Calculated properties

rev-vdW-DF2 predicts that OH on S's site in free-standing monolayer GeS (puckered) has a thermodynamically stable charge state with the Fermi level at mid-gap of 0.00 e.
HSE predicts that Nb interstitial inside the layer of free-standing monolayer 2H-WS₂ has a thermodynamically stable charge state with the Fermi level at mid-gap of 0.00 e, a most positive stable charge state of 1 e and a most negative stable charge state of -1 e.
HSE gives an adatom of Cr on free-standing monolayer InSe a thermodynamically stable charge state with the Fermi level at mid-gap of 1 e, a most positive stable charge state of 1 e and a most negative stable charge state of 0.00 e.
HSE gives Pt-substitutional Hf in freestanding ML 1T-PtSe₂ a thermodynamically stable charge state with the Fermi level at mid-gap of 0.00 e and a sole thermodynamically stable charge of 0.00 e.
dielectric-dependent range-separated hybrid r2SCAN gives an adjacent Re-on-Mo and O-on-Se substitution pair in suspended monolayer 2H-MoSe₂ (remark: a charge is only barely stable) a thermodynamically stable charge state with the Fermi level at mid-gap of 1 e, a most positive stable charge state of 1 e and a most negative stable charge state of -1 e.
rev-vdW-DF2 predicts that Cl on N's site beside Cl on N's site in free-standing monolayer h-BN has a thermodynamically stable charge state with the Fermi level at mid-gap of 0.00 e.